Computed values

According to DFT (PBE), MnMgO2 (Cm, No. 8) (remark: not the ground state) has a mean O-site bond distance (CN = 6) of 2.245 angstrom.